First-principles data

With PET-OMat-S+D3(BJ) (machine-learned potential), we obtain for an atomically thin sheet of WSSe (space group P-3m1, trigonal) (2 ML) a cleaving energy of 0.59 J m-2.